Simulation summary

With TASK, we obtain for amorphous In-Ga oxide (In:Ga = 1:5) (remark: a learned potential made the glass; not checked against measurements) a mean electron effective mass of 0.328 m_e. With r2SCAN meta-GGA, we obtain for amorphous SnO2 (remark: a learned potential made the glass; not checked against measurements) a mean electron effective mass of 0.231 m_e, an electronic dielectric constant of 4.26 and a density of 6.41 g/cm³. Calculations on amorphous In-Ti oxide (In:Ti = 5:1) with TASK (remark: a learned potential made the glass; not checked against measurements) yield a mean electron effective mass of 0.350 m_e. Calculations on amorphous InGaZnO4 (cooled at 270 K/ps) with HSE06 hybrid DFT (remark: a learned potential made the glass; not checked against measurements) yield a mean electron effective mass of 0.267 m_e. Calculations on amorphous In-Ga-Sn-Zn oxide (In:Ga:Sn:Zn = 2:1:1:2) with TASK (remark: a learned potential made the glass; not checked against measurements) yield a mean electron effective mass of 0.265 m_e. With HSE06 hybrid DFT, we obtain for a-InAlZnO_x (In:Al:Zn = 1:1:1) (remark: a learned potential made the glass; not checked against measurements) a mean electron effective mass of 0.328 m_e. Calculations on a-InHfZnO_x (In:Hf:Zn = 3:1:2) with r2SCAN meta-GGA (remark: a learned potential made the glass; not checked against measurements) yield a mean electron effective mass of 0.272 m_e, an electronic dielectric constant of 4.41 and a density of 7.16 g/cm³. Calculations on a-InGaZnO_x (In:Ga:Zn = 2:1:2) with r2SCAN meta-GGA (remark: a learned potential made the glass; not checked against measurements) yield a mean electron effective mass of 0.219 m_e. With TASK, we obtain for a-Sn-Zn-O with an Sn:Zn atomic ratio of 1:1 (remark: a learned potential made the glass; not checked against measurements) a mean electron effective mass of 0.277 m_e. With TASK, we obtain for amorphous In-Ga-Zn oxide (In:Ga:Zn = 2:3:1) (remark: a learned potential made the glass; not checked against measurements) a mean electron effective mass of 0.302 m_e. Calculations on a-InGaSnO_x (In:Ga:Sn = 1:1:1) with TASK (remark: a learned potential made the glass; not checked against measurements) yield a mean electron effective mass of 0.280 m_e. Calculations on a-InGaZnO_x (In:Ga:Zn = 2:2:1) with r2SCAN meta-GGA (remark: a learned potential made the glass; not checked against measurements) yield a mean electron effective mass of 0.238 m_e. Calculations on amorphous In-Zn oxide (In:Zn = 1:3) with r2SCAN meta-GGA (remark: a learned potential made the glass; not checked against measurements) yield a mean electron effective mass of 0.194 m_e. Calculations on a-InGaZnO_x (In:Ga:Zn = 2:1:1) with r2SCAN meta-GGA (remark: a learned potential made the glass; not checked against measurements) yield a mean electron effective mass of 0.222 m_e. Calculations on a-In-Zn-O with an In:Zn atomic ratio of 1:5 with TASK (remark: a learned potential made the glass; not checked against measurements) yield a mean electron effective mass of 0.258 m_e. Calculations on a-Sn-Zn-O with an Sn:Zn atomic ratio of 1:2 with r2SCAN meta-GGA (remark: a learned potential made the glass; not checked against measurements) yield a mean electron effective mass of 0.227 m_e, an electronic dielectric constant of 4.22 and a density of 5.98 g/cm³. With r2SCAN meta-GGA, we obtain for a-In-Hf-O with an In:Hf atomic ratio of 5:1 (remark: a learned potential made the glass; not checked against measurements) a mean electron effective mass of 0.250 m_e, an electronic dielectric constant of 4.50 and a density of 7.47 g/cm³. Calculations on a-In-W-O with an In:W atomic ratio of 14:1 with r2SCAN meta-GGA (remark: a learned potential made the glass; not checked against measurements) yield a mean electron effective mass of 0.228 m_e, an electronic dielectric constant of 4.60 and a density of 7.04 g/cm³. With HSE06 hybrid DFT, we obtain for amorphous Ga-Zn oxide (Ga:Zn = 1:1) (remark: a learned potential made the glass; not checked against measurements) a mean electron effective mass of 0.295 m_e.